(Ba, Ta)-codoped t-ZrO2 (P42/nmc) with dopants on 6.25% and 12.5% of cation sites, respectively, cell and ions relaxed to zero stress, single Zr26Ta4Ba2O64 SQS cell by r2SCAN+rVV10 (remark: the tetragonal cell is distorted, and is tetragonal only on average) -> effective coordination number of Ta 6.2, mean bond length of Ta 2.016 Å, effective coordination number of Zr 6.5, mean bond length of Zr 2.147 Å, effective coordination number of Ba 7.9, mean bond length of Ba 2.591 Å
wurtzite GaN in P63mc, Mn on Ga's site next to a vacancy of N, charge +1, spin 2, about Cs symmetry by PBEsol on HSE06 geometries -> net spin on all the Ga atoms 0.22 electrons, net spin on all the Mn atoms 3.54 electrons, net spin on all the N atoms 0.24 electrons